RhSiTi (P6$_3$/mmc) was studied in HSE06 (remark: without LO-TO splitting), where its highest Γ-point phonon frequency equals 351 cm⁻¹.